DFT results

Formula & Symmetry & Theory & Net moment without 4f moments [μB per formula unit] \\
\hline
Tm-Co-In compound Tm2CoIn8 & P4/mmm, No. 123 & r²SCAN & 0.00 \\